First-principles data

Task: estimate the B3LYP-D4/C-PCM result for the transition state in the aqueous cleavage of the Ga-O bond of Ga(OH)2(H2O)-OZn(OH)(H2O)2 (a cluster model of an oxide of In, Ga, Zn or Sn, such as IGZO or ITO) by acid hydrolysis with H3O⁺ (3 further explicit waters, etchant at 1 mol/L, hydrolysis; at this point: Ga-O forms, Ga-O breaks and H transfer).
Answer: distance between the central Ga and the leaving O 2.476 Å, abs(ν_imag) 161 1/cm, r(Ga–O, forming) 2.000 Å and angle between the forming bond and the leaving-group bond 64 degrees

Q: What does B3LYP-D4/C-PCM give for the intermediate in the aqueous cleavage of the Ga-O bond of Ga(OH)2(H2O)-OGa(OH)2(H2O) (a cluster model of Ga2O3) by HO2⁻ (keeping its O-O bond) (3 further explicit waters, etchant at 1 mol/L, a path on which the metal first binds the new group; at this point: with the bond whole and a new group other than water on the metal)?
A: The distance between the central Ga and the leaving O is 1.902 Å.